DFT results

* diamond-cubic Ge, substitutional O, expt. lattice, q = 0, C2v: HSE average distance between the defect O and its 2 neighbouring Ge atoms in a supercell of 64 lattice sites sampled at a single k-point 1.844 angstrom